Crystal, System, Method, ²⁵Mg quadrupolar coupling constant CQ [MHz], Quadrupole asymmetry parameter, net unpaired spin inside the atomic Voronoi polyhedron [electrons], s-orbital spin population in the atom's PAW sphere [electrons], d contribution to the site's PAW-sphere spin magnetisation [electrons]
rocksalt MgO, "Zn_Mg, charge +1, spin 1/2, about D2h symmetry, nucleus: Mg with 6 O at 2.06 to 2.23 Å, 2.23 Å from the atom with the most spin, mean of 2 alike", HSE06, 5.24, 0.04, 0.003, -0.001, 0.001